Computed values

Task: estimate the HSE06 result for H interstitial near SiO₂ on both polar faces of GaN (amorphous SiO₂ side of interface 2, 3.9 Å in, GaN N face (0001̄), bonds to 1 O when q = +1, to 1 Ga when q = -1) (remark: one site in one model; this method missed its lab check).
Answer: isotropic H-1 hyperfine coupling of the atom with the most spin (charge state 0) 1444.8 MHz